DFT results

Compound  Symmetry  Case  Method  Remark  Result  measured
ordered Zr0.2Ti0.8Fe  P4/mmm, #123  -  EAM (force field)  without LO-TO splitting  highest zone-center phonon frequency 265 cm-1  -
Ga4Al2AsSb5(100) slab  C2, #5  thickness t = 19.2 Å  DFT-HSE06  -  mean distance to the nearest neighbour 2.576 Å; distance between the film's outermost nuclei 17.70 Å; shortest distance between two atoms 2.444 Å  -
TaW2B4  Immm, #71  neutral H in an interstitial position (H_{i}), pure-element reservoirs, 35-atom supercell  DFT-r2SCAN  -  formation energy 1.79 eV  -
ordered Ru2Si2.25Ge0.75  C2, #5  -  PBEsol+DMFT  doubtful: the cells may differ in a second way, such as a distortion that only some of them made, so their differences needn't come from the stated change  theoretical band gap 0.32 eV  -
CsTlCu2Cl4(010) slab  I222, #23  thickness t = 11.9 Å  HISS  -  theoretical smallest direct gap 5.111 eV  -
Si2CGe  Pmc2_1, #26  neutral vacancy on the Si sublattice (V_{Si}) (site 3 of 4), pure-element reservoirs, 32-atom supercell  DFT-HSE06  doubtful: it includes the strain energy of another functional's geometry  formation energy 1.48 eV  -
TiVRuSn  F-43m  (110) surface, 4.4 Å film  PBEsol+SOC  -  work function 4.20 eV  -
Mn2Ge(001) slab  I4/mmm, #139  thickness t = 18.4 Å  DFT-PBEsol  -  density of states within about 0.2 eV of the Fermi level 0.971 states/eV per atom; spin polarisation near the Fermi level 26.09 %; largest spin moment on one atom 2.493 μB  -
CaLa2Ag6  P6/mmm  -  PET-OMat-S (machine-learned potential)  -  volume 24.8 Å³/atom  -
PtCo5Al6  Cmmm, #65  -  DFT-PBEsol  -  volume 11.8 Å³/atom  -
tetragonal zircon BiVO4  I41/amd  Co substituting for V, 1 in 6  DFT-r2SCAN  -  theoretical widest gap near the Fermi level 0.506 eV; theoretical gap between filled and empty levels 0.000 eV  -
Ca2Pd3Ag  P6_3/mmc, #194  neutral vacancy on the Ag sublattice (V_{Ag}), pure-element reservoirs, 36-atom supercell  DFT-PBEsol  -  formation energy 1.14 eV  -
SrAg5Se4  Immm, #71  -  r2SCAN-L  -  density of states within about 0.2 eV of the Fermi level 0.490 states/eV per atom  -
LiFeO3  R-3, #148  neutral vacancy on the Li sublattice (V_{Li}), 40 atoms per supercell  LAK  -  net spin moment of the cell 1 μB; largest spin moment on one atom 2.602 μB  -
NbAu2(11-20) slab  P6/mmm, #191  thickness t = 4.6 Å  r2SCAN+SOC  -  theoretical band gap 0.00 eV  -
Sc2Bi3SbTe9  Cm  Zr substituting for Bi (site 1 of 3), 16.7% Zr  r2SCAN+D3(BJ)  -  lattice constant a 20.84 Å; lattice constant b 4.260 Å; lattice constant c 14.33 Å; mean distance from the doped site to its 6 nearest neighbours 2.978 Å; change in volume per atom -0.863 %  -
Hf3Ni2Si4  C2/m, #12  Al-on-Si substitution (Al_{Si}) (3-fold site), on 1 of 12 sublattice sites  r2SCAN+rVV10  -  density of states within about 0.4 eV of the Fermi level 0.361 states/eV per atom  -
pyrite LiO2(001) slab  -  thickness t = 9.6 Å  r2SCAN+D4  doubtful: the cells may be in different spin or electronic states, so their differences needn't come from the stated change  surface energy -0.10 J/m2  -
MgScNiCu  F-43m, #216  -  DFT-r2SCAN  -  lattice constant a 6.259 Å  -
Al2C  P63/mmc  -  HSEsol+SOC  -  density of states within about 0.4 eV of the Fermi level 0.021 states/eV per atom  -
ε-In2S3  -  Y-on-In substitution (Y_{In}), with 25% yttrium  DFT-HSE06  -  theoretical widest gap near the Fermi level 2.115 eV; theoretical gap between filled and empty levels 2.115 eV  undoped In2S3 (β, I41/amd): band gap 2.0 eV
HgIn4As4Se  R3m, #160  -  DFT-PBEsol  -  shear modulus (Hill average) 23.70 GPa; Young's modulus (Hill average) 62.11 GPa; elastic constant C11 90.74 GPa; elastic constant C12 37.94 GPa; elastic constant C13 33.51 GPa  -
cinnabar-type HgSe  -  Ge-on-Hg substitution (Ge_{Hg}), on 1 of 12 sublattice sites  DFT-HSE06  doubtful: it includes the strain energy of another functional's geometry  substitution energy 0.72 eV  -
Ag8CuIn5  P3m1, #156  -  DFT-PBEsol  -  density of states within about 0.4 eV of the Fermi level 0.313 states/eV per atom  -